First-principles data

formula & symmetry & case & theory & remark & result \\
\hline
Sn$_3$Te$_4$ & R$\bar{3}$m & As substitutional on Sn (site 2 of 2), sublattice concentration 1/12 & BEEF-vdW & - & mean density of states in a window of roughly ±0.4 eV centred on E$_F$ 0.493 states/eV per atom \\
Mg$_2$SiSnSr & I4mm & (100) slab, film thickness 4.6 Å & r2SCAN meta-GGA & - & mean density of states in a window of roughly ±0.2 eV centred on E$_F$ 0.326 states/eV per atom \\
As$_2$Ga$_3$InP$_2$ & Amm2 & Sn substitutional on As, sublattice concentration 1/8 & r2SCAN meta-GGA & doubtful & energy of substitution 1.9 eV \\
GaRuScZr & P4mm & (110) slab, film thickness 4.6 Å & r²SCAN+SOC & - & specific surface energy 1.7 J m-2 \\